{"compound": "amorphous InGaZnO4 of low density (5.24 g/cm³)", "system": "H atom (of a hydroxyl; nearest O at 0.968 and 2.50 Å; its O has Zn at 2.03 Å (which has 4 O), Zn at 2.12 Å (5 O), In at 2.37 Å (5 O)) at interstitial H (charge -1; as a hydroxyl; nearest metals Zn at 2.5 Å, Zn at 2.6 Å, In at 2.8 Å, Ga at 2.9 Å and Zn at 3.1 Å)", "method": "LAK on r²SCAN geometries", "remark": "such values missed their lab check, which had only other elements; a learned potential made the glass; the structure isn't a minimum in HSE06; metals trap two of the electrons, and in HSE06 such forms are almost never as stable as charge +1", "quadrupole coupling C_Q of ²H [MHz]": 0.299, "field-gradient asymmetry η": 0.05}